DFT results

compound  symmetry  case  method  remark  result
amorphous HfO2 sandwiched between TiN(001) electrodes  -  Hf atom (bonded to 7 O at 2.07 to 2.38 Å and 1 N at 2.61 Å; 2.7 Å into the amorphous HfO2 from the electrode's outer plane) in a stack  r2SCAN  one small model of the interface; the stack has a lower, rebuilt form  topological (Bader) charge of Hf in the ground state 2.67 e; number of electrons gained by the core-ionized atom in bands within ~1 eV of EF 0.42
hydroxylated monoclinic HfO2(-111) surface (2.3 terminal OH/nm², 2.3 bridging OH/nm²)  -  surface Hf atom (bonded to 6 O, and to O of the adsorbate; 1.8 Å below the adsorbate-free surface's top heavy atom) beside intact adsorbed CF3COOH, adsorption density 0.76 nm⁻²  r²SCAN on r²SCAN+rVV10 geometries  at best metastable, as a reacted form is lower; a bond of the surface opens  Q_Bader of Hf (ground state) 2.65 e; Bader charge of Hf with the core hole (hole charge included) 2.79 e
amorphous SiO2 surface with OH at an areal density of 4.1 nm⁻²  -  Hf atom (in C6H16HfN2; bonded to 2 N, and to 2 O of the surface) of the adsorbed product of the step O-H* + O-Hf(NEtMe)3* → (O)2Hf(NEtMe)2* + HNEtMe (earlier: Hf(NEtMe)4 binds at O-H and loses NEtMe as HNEtMe), adsorption density 0.69 nm⁻²  r²SCAN on r²SCAN+rVV10 geometries  one small patch, and a learned potential made the glass; the surface is metastable, as it has a lower form; the product may have lower forms  Q_Bader of Hf (ground state) 2.42 e; Bader charge of Hf with the core hole (hole charge included) 2.47 e; adsorbate's uptake of Bader electrons in response to core ionisation (overstates the charge transfer) 0.29
HfZrO4  Pc  vacancy–C complex (V(O)–C(O)), polar orthorhombic polymorph, Hf/Zr ordered on alternate (001) planes, net charge -2, on O sites with coordination shells [2 Hf at 2.13–2.25 Å + 2 Zr at 2.13–2.26 Å] and [2 Hf at 2.12–2.24 Å + 2 Zr at 2.15–2.26 Å]  r2SCAN  -  Bader charge of one Hf atom 3.0 Å from the defect center (lower value of the 2 types at that distance) 2.04 e; Bader charge of one Hf atom 3.0 Å from the defect center (higher value of the 2 types at that distance) 2.54 e; average net Bader charge of 2 hafnium atoms at a distance of 3.1 Å from the defect centre 2.50 e; q_Bader(O) for one atom 3.1 Å from the defect center -1.33 e; q_Bader(O) for one atom 3.2 Å from the defect center -1.34 e; q_Bader(O) for one atom 3.7 Å from the defect center -1.37 e